DFT results

1. molybdenum (space group Im-3m), random distribution of Hf on the Mo sublattice, 12.0 per 100 lattice sites: DFT-PBEsol typical Hf–Hf nearest-neighbor distance 2.99 Å, typical shortest Hf–Mo distance for each Hf atom 2.73 Å, typical Mo–Mo nearest-neighbor distance 2.67 Å